| compound | symmetry | system | theory | remark | result |
|---|---|---|---|---|---|
| MgCl$_{2}$(10-14) slab | - | reaction Mg(OH)2* → Mg vacancy + Mg(OH)2(g) at a top Mg atom (originally bonded to 5 Cl), 1.56 nm² surface cell | rev-vdW-DF2//r²SCAN+rVV10 | not checked against measurements | desorption energy of the volatile etch product 4.58 eV |
| ZnTe (zinc telluride) | No. 216 | pair made of Cl on the Te site and P on the Te site, charge 0, Cs symmetry, local vibrational mode: the 4th highest of 9, mostly of atoms other than the defect's P and Cl | r2SCAN | may lie within the host's longitudinal optical band | ω$_{harm}$ 214 cm-1 |
| Al(CH3)3(a) + RuF5(a) → Al(CH3)3F(a) + RuF4(a) on a Ru(0001) surface | - | - | harmonic transition-state theory on rev-vdW-DF2 | this method missed its lab check on barriers; a lower path, on which other bonds change too, may exist; the barrier may be far too high, as the top wasn't joined to the reactant; no saddle, as the path falls straight to the products; further bonds break past the saddle | lg(k$_{f}$/s⁻¹) at 200 °C, site-normalised, unit coverages 7.8; lg(k$_{f}$/s⁻¹) at 300 °C, site-normalised, unit coverages 8.7; lg(k$_{f}$/s⁻¹) at 400 °C, site-normalised, unit coverages 9.3 |
| ZnO | P63mc | wurtzite structure, in hydrostatic tension | r2SCAN | on a k-mesh that may miss the band edges | calculated band gap at 10% mean linear strain 0.74 eV; calculated band gap at 10.2% mean linear strain 0.74 eV |
| bare Mo(110) | - | Hf atom (bonded to 4 N) of intact adsorbed Hf(NEt2)4, coverage 0.65 per nm² | RPBE ΔSCF on r²SCAN+rVV10 geometries | its lab check passed, but had no case like this; its calibration, in a metal, may not carry over; less sure for a transition metal in a compound | Hf 4f7/2 BE (vs. E$_{F}$, one-point calibration to experiment) 15.39 eV |
| α-cristobalite SiO$_{2}$(101) surface with 4.9 single silanol groups per nm² | - | band of the torsion of OH bonded to Si (mixed with the Hf-C stretch of CH3 bonded to Hf; one mode per cell) at the reacting site after the step O-H* + Hf(MeCp)2Me(OMe) → O-Hf(MeCp)2Me* + MeOH, cell area 1.6 nm² | PBEsol | such values missed their lab check in r2SCAN+rVV10; the product may have lower forms | harmonic vibrational wavenumber ν̃ 519 cm-1 |
| bixbyite diindium trioxide | - | pair made of Mo on the In site and an In-site vacancy, net charge 0, on 6-fold In (In–O distance 2.18 Å) and 6-fold In (In–O distances 2.13 to 2.23 Å) sites | r2SCAN | - | Bader partial charge q on one oxygen atom lying 1.4 Å from the defect center -1.01 e; Bader partial charge q on one oxygen atom lying 1.5 Å from the defect center -1.14 e; average Bader charge of 2 O atoms 2.8 Å from the defect center (lower-valued of 2 types at that distance) -1.25 e; O QTAIM charge (single atom, 2.8 Å from the defect centre, higher-valued of 2 site types there) -1.15 e; Bader partial charge q on one indium atom lying 2.9 Å from the defect center 1.92 e; Bader partial charge q on one indium atom lying 3.0 Å from the defect center 1.92 e |
| bare AlN(10-10) | - | ordered monolayer of the sulfonic acid C18H38O3S (R-SO3H → RSO3* + H*, R = octadecyl, H* on a surface anion), 3.24 molecules per nm², 1 per cell | BEEF-vdW on rev-vdW-DF2 geometries | not checked against measurements | SAM formation energy per molecule vs the unfunctionalized surface and gas-phase precursor (negative if exothermic) -6.02 eV |
| hydroxylated m-ZrO$_{2}$ (001) surface, bridging OH density 7.5 nm⁻², following replacement of 7.5 OH nm⁻² by F | - | 1.07 nm² surface cell | r²SCAN+rVV10 | from a provisional projection | ⟨ICOHP⟩ of F–Zr bonds, added F bound to 2 Zr -3.63 eV; mean F-Zr bond order (ICOBI) for added F bonded to 2 Zr 0.39 |
| reaction Rh(EtCp)(CO)2* → Rh(EtCp)(CO)* + CO* on Rh(111) precovered with 5.7 NH per nm² | - | surface cell area 1.57 nm² | RPBE//rev-vdW-DF2 | - | forward barrier E$_{a}$,fwd, referenced to the adsorbed reactant 0.20 eV; TS energy vs. gas-phase reactant 0.04 eV; TS energy shift, covered minus clean surface, gas-referenced 1.29 eV |
| clean TiN(100) | - | reaction WF5* → WF4* + F* (further dissociation; following WF6 → WF5* + F*; the grafted W is bonded to one N of the surface), 1.16 nm² surface cell | rev-vdW-DF2//r²SCAN+rVV10 | not checked against measurements; its electronic state is in doubt | barrier height 1.28 eV; backward reaction barrier 0.82 eV |
| amorphous In-Ga-Zn oxide (In:Ga:Zn = 1:2:1) | - | O atom (neighbours Ga at 1.80 Å (which has 4 O), Ga at 1.97 Å (5 O), Zn at 2.03 Å (4 O), Zn at 2.49 Å (5 O); 2.17 Å from the defect) at an O vacancy (charge +2; the missing O was bonded to 2 Ga and 2 Zn; nearest metals Ga at 2.1 Å, Zn at 2.2 Å, Zn at 2.5 Å, Ga at 2.6 Å and Ga at 3.4 Å) | LAK on r²SCAN geometries | such values missed their lab check; a learned potential made the glass | NQCC C_Q for ¹⁷O 4.06 MHz; electric-field-gradient (EFG) asymmetry η 0.69 |
| InAs (F-43m) with Sb on 3.12% of the As sites (5.6×10²⁰ cm⁻³) | - | periodic array of neutral dopants, at the undoped r2SCAN+rVV10 lattice, site symmetry -43m | r2SCAN | not checked against measurements | avg. NN bond length at the Sb atom 2.768 Å; distance of Sb from the ideal lattice position 0.00 Å; mean bond distance between the atom to be replaced and its first neighbours in the perfect host crystal 2.634 Å |
| clean NiAl(110) | - | W atom (bonded to O and 4 Cl, and to Ni of the surface) of intact adsorbed WOCl4, at a coverage of 1.08/nm² | PBEsol ΔSCF on r²SCAN+rVV10 geometries | its lab check passed, but had no case like this; partly dissociated, with a bond stretched by over 18%; its calibration, in a metal, may not carry over; less sure for a transition metal in a compound | W 4f7/2 BE (vs. E$_{F}$, one-point calibration to experiment) 32.74 eV |
| Lu-doped polar orthorhombic ZrO$_{2}$ (Pca2₁) with Lu on 6.25% of cation sites and charge-compensating vacancies on 1.56% of O sites | - | biaxially strained (0%) (111) film, single Zr$_{30}$Lu$_{2}$O$_{63}$ SQS, coherent polarization reversal through the tetragonal structure | r2SCAN | the same calculation in r2SCAN+rVV10 missed its lab check; real films switch at far lower fields | intrinsic switching field from the maximum slope of the energy path, forward 8.0 MV/cm; intrinsic E$_{c}$ from the steepest slope of the path (backward) 7.1 MV/cm |
| (111)-oriented copper with 4.6 × 10¹⁴ oxygen atoms/cm² added to its bare surface | - | recoil ejection of CuO from the surface, kick along the outward normal to the group CuO as a whole with ligands that it shared with its neighbours, which has 9 Cu-Cu and 2 O-Cu bonds to the surface and whose Cu lies 1.10 Å below the highest atom, 0.66 nm² cell at 0 K | r2SCAN | this method missed its lab check on differences between elements' cohesive energies | frozen-geometry removal energy E$_{rem}$ of neutral CuO 6.36 eV |